Calculated properties

PBEsol on HSE06 geometries predicts that Zr on Hf's site next to interstitial N in monoclinic HfO2 in P21/c (charge 0, spin 1/2, about C1 symmetry, nucleus: O with 1 Zr at 2.05 Å and 2 Hf at 2.06 to 2.10 Å, 3.67 Å from the atom with the most spin) (remark: this charge is never the stable one) has an isotropic part of the ¹⁷O hyperfine tensor of -2.25 MHz, a ¹⁷O anisotropic hfi parameter (A∥ − a)/2 of -2.12 MHz, a ¹⁷O quadrupolar coupling constant C<sub>Q</sub> of -0.70 MHz and a Voronoi atomic spin population ρ of 0.013 electrons.
hybrid DFT (HSE06) gives an interstitial Ta atom (Ta<sub>i</sub>) in sapphire (aluminum(III) oxide) (charge +1, spin 1, about S6 symmetry, nucleus: O with 4 Al at 1.82 to 1.98 Å, 4.48 Å from the atom with the most spin, mean of 6 alike) an isotropic part of the ¹⁷O hyperfine tensor of -0.53 MHz, a ¹⁷O anisotropic hfi parameter (A∥ − a)/2 of -0.16 MHz, a ¹⁷O quadrupolar coupling constant C<sub>Q</sub> of 2.19 MHz, an asymmetry parameter of the electric-field-gradient (EFG) tensor of 0.76 and a Voronoi atomic spin population ρ of 0.001 electrons.